* tetragonal Ge2SnS2Te [I4/mmm]: PET-MAD-S 1.6 (machine-learned potential) (remark: without LO-TO splitting) ω_max(Γ) 208 cm^-1
* cubic Co7Al [Fm-3m]: SevenNet-0 (machine-learned potential) B_0 111 GPa
* tetragonal AlB4N5 [I-4]: PET-MAD-S 1.6 (machine-learned potential) modulus of rigidity (Hill average) 273.1 GPa, Young's modulus E in the Hill approximation 654.3 GPa, elastic modulus C11 681.4 GPa, elastic modulus C12 174.1 GPa, elastic modulus C13 222.0 GPa, elastic modulus C33 648.8 GPa
* PbSnBeSe3 [P21/m]: PBE0 calculated electronic band gap 1.6 eV